First-principles data

Crystal & Case & Functional & Remark & Initial-state chemical shift of the O 1s binding energy from its mean in the defect-free film [eV] & O 1s binding energy shift without final-state effects, relative to the same atom in the absence of the defect [eV] \\
\hline
amorphous InGaZnO4 of low density (5.53 g/cm³) & O atom (bonded to 1 In, 1 Ga and 2 Zn; 2.95 Å from the defect) at an O vacancy holding two H (charge +2; as one H on metal and a hydroxyl; the missing O was bonded to 4 In; nearest metals In at 2.3 Å, In at 2.3 Å, In at 2.3 Å, In at 2.6 Å and Ga at 3.6 Å) & r²SCAN & not checked against measurements; a learned potential made the glass; without the cell's charged background, about 0.2 eV higher per unit of positive charge; with the core hole its sign may differ & 0.32 & 0.21 \\